{"compound": "KSrP", "space_group": "#129", "method": "r²SCAN+rVV10", "dn_avg/dP [10⁻³ per GPa]": -10.15, "maximum M2 (longitudinal acoustic mode) [10⁻¹⁵ s³/kg]": 15.18, "largest Brillouin scattering figure of merit n⁷p²/ρv [10⁻⁹ m² s/kg]": 86.0}
{"compound": "ordered KTe₀.₅Se₀.₅", "space_group": "#157", "method": "r²SCAN with independent particles and HSE06's gap, at long wavelengths", "Δn(ω→0) in the IPA": 0.668, "index of refraction n(λ → ∞) at the independent-particle level": 2.09}